Calculated properties

GaP, Cd–Mg complex (Cd_Ga–Mg_Ga), lowest-energy structure taken separately for each charge by HSE06 (remark: a doubtful electronic state; a charge isn't stable at this strain; not checked against measurements) → formation energy shift for q = 0 under +2% in-plane biaxial strain on (001), energetically preferred orientation -351 meV
Si, Se–Cl complex (Se_Si–Cl_i), lowest-energy structure taken separately for each charge by HSE06 (remark: a charge isn't stable at this strain) → formation energy shift for q = 0 under +2% in-plane biaxial strain on (001), energetically preferred orientation -457 meV, strain-induced shift in formation energy for the lowest-energy defect orientation, uniaxial stress along [110], +1% strain, q = 0 -193 meV